Task: estimate the r²SCAN result for oxygen interstitial (O_i) in amorphous In-Zn oxide with In:Zn = 1:5 (charge -1, with O bonded to Zn at 1.91 Å, In at 2.15 Å, In at 2.15 Å) (remark: a learned potential made the glass; a lower form of another sort isn't counted).
Answer: net atomic charge of that O from Bader analysis -0.97 e